DFT results

At the DFT-PBE level, SnMgCu2S4 in P-3m1 shows a volume of 23 Å³/atom.
At the DFT-PBE level, Ni2FeMn in Pmmm (ε_biax = -3.6% in the (001) plane) shows a calculated band gap of 0.0 eV.
At the PET-OMat-S+D3(BJ) (machine-learned potential) level, BiSb3Se6 in R3m shows a shear modulus (Hill average) of 19.87 GPa, a Young's modulus (Hill average) of 51.28 GPa, an elastic constant C11 of 79.78 GPa, an elastic constant C12 of 26.69 GPa, an elastic constant C13 of 27.72 GPa and an elastic constant C33 of 51.26 GPa.
At the DFT (LDA) level, Sn in P63/mmc (remark: doubtful) shows a density of states within about 0.2 eV of the Fermi level of 0.026 states/eV per atom.